Calculated properties

With HISS, we obtain for interstitial H near the interface of amorphous Y2O3 on amorphous SiO2 (3.8 Å into the amorphous Y2O3 from interface 1, bonded to 1 O at charge +2, bonded to 3 Y at charge -1) (remark: one site in one model; its depth differs with its charge; the same calculation in HSE06 missed its lab check) a thermodynamic charge-state transition energy (+1/-1) measured from the valence band top of amorphous Y₂O₃ of 3.70 eV.